When Cu2HgIn2Se5 (#8) is calculated with MACE-MPA-0+D3(BJ) (machine-learned potential), the bulk modulus is 56 GPa. When Mg3SeTe2 (#164) is calculated with PET-OMAD-S (machine-learned potential), the bulk modulus is 53 GPa. When Cd3Al2S5Se (#146) is calculated with SevenNet-l3i5 (machine-learned potential), the bulk modulus is 38 GPa. When Ga5Al2P3Sb4 (R3m) is calculated with SevenNet-0 (machine-learned potential), the bulk modulus is 47 GPa. We ran PBEsol on SnSi5 (#13) and found that its bulk modulus is 81 GPa. When Ti5AgIn4 (#123) is calculated with PET-OMat-S (machine-learned potential), the bulk modulus is 94 GPa. When Cd3BiCl3 (#6) is calculated with r2SCAN (remark: doubtful: the cells may differ in a second way, such as a distortion that only some of them made, so their differences needn't come from the stated change), the bulk modulus is 14 GPa. We ran SevenNet-l3i5 (machine-learned potential) on W2CoAl3 (R-3m) and found that its bulk modulus is 247 GPa. We ran PBEsol on NiMn (#123) and found that its bulk modulus is 182 GPa. When KHgBr3 (#221) is calculated with r2SCAN, the bulk modulus is 28 GPa. When Zr4C2NO (#166) is calculated with SevenNet-l3i5 (machine-learned potential), the bulk modulus is 213 GPa. We ran MACE-MPA-0 (machine-learned potential) on Ni2Cu7Sn3 (#44) and found that its bulk modulus is 120 GPa. When PtPd3 (#65) is calculated with r2SCAN, the bulk modulus is 208 GPa. When Y5P (#166) is calculated with PBEsol, the bulk modulus is 45 GPa. We ran PBEsol on LaZnSi (#187) and found that its bulk modulus is 81 GPa. When Nb2Ni (#129) is calculated with SevenNet-l3i5 (machine-learned potential), the bulk modulus is 222 GPa.